[MEAM (force field)] PtCu in P4/mmm, No. 123, at 6 GPa: mean atomic volume = 13.1 Å3/atom